## TiNbSi2 (space group Immm)
DFT-PBEsol results
DOS within ~0.2 eV of E$_{F}$: 0.486 states/eV per atom
mean Fermi speed: 5.356 10⁵ m/s

## GaSe, isolated sheet
DFT (LDA) results
EA: 3.72 eV